At the LAK on r²SCAN geometries level, an O atom (bonded to 1 In, 1 Ga and 1 Zn at 1.83 to 2.06 Å) in amorphous InGaZnO4 of low density (5.53 g/cm³) (defect-free, quenched sample 7) (remark: such values missed their lab check; a learned potential made the glass) shows a quadrupole coupling C_Q of ¹⁷O of 4.22 MHz.

According to HSE06 on r²SCAN geometries, an O atom (bonded to 4 In; 3.04 Å from the defect) at an O vacancy holding one H (charge +1; as H on metal; the missing O was bonded to 3 In; nearest metals In at 2.1 Å, In at 2.3 Å, In at 2.5 Å, In at 3.1 Å and In at 3.2 Å) in non-crystalline In-Zn oxide of metal composition In:Zn = 5:1 (remark: such values missed their lab check; a learned potential made the glass) has a quadrupole coupling C_Q of ¹⁷O of -2.24 MHz.

According to r2SCAN, an O atom (bonded to 3 Ga at 1.85 to 2.03 Å) in glassy Ga2O3 (undefected host, quenched structure no. 3) (remark: such values missed their lab check; a learned potential made the glass) has a quadrupole coupling C_Q of ¹⁷O of 5.24 MHz and a field-gradient asymmetry η of 0.63.

According to r2SCAN, an O atom (bonded to 2 In, 1 Ga and 1 Zn; 3.99 Å from the defect) at an O vacancy (charge 0; the missing O was bonded to 1 Ga and 2 Zn; nearest metals Zn at 1.5 Å, Ga at 1.6 Å, Zn at 1.8 Å, Zn at 3.4 Å and In at 3.6 Å) in amorphous InGaZnO_x (In/Ga/Zn molar ratio 1/1/4) (remark: such values missed their lab check; a learned potential made the glass) has a quadrupole coupling C_Q of ¹⁷O of 3.50 MHz and a field-gradient asymmetry η of 0.54.

At the LAK on r²SCAN geometries level, an O atom (neighbours Zn at 1.89 Å (which has 4 O), Zn at 1.94 Å (4 O), In at 2.02 Å (6 O); 3.25 Å from the defect) at an O vacancy holding one H (charge -1; as H on metal; the missing O was bonded to 2 In and 1 Ga; nearest metals Ga at 1.7 Å, In at 2.1 Å, Zn at 2.7 Å, In at 3.4 Å and Zn at 3.5 Å) in amorphous InGaZnO_x (In/Ga/Zn molar ratio 4/2/3) (remark: such values missed their lab check; a learned potential made the glass; it may ionize in a larger cell; metals trap two of the electrons, and in HSE06 such forms are almost never as stable as charge +1; includes a lasting rearrangement of the glass) shows a quadrupole coupling C_Q of ¹⁷O of 3.86 MHz and a field-gradient asymmetry η of 0.66.